Computed values

Within SCAN, AlDyO₃ perovskite (element: O) (remark: 4f moments left out) is found to have an E_b of the most loosely bound O atom of 7.19 eV, a V(pristine) − V(with one vacancy) for the most weakly bound O atom of 1.2 Å³ and a change in net cell magnetisation due to a single neutral O vacancy of 0.00 μ_B.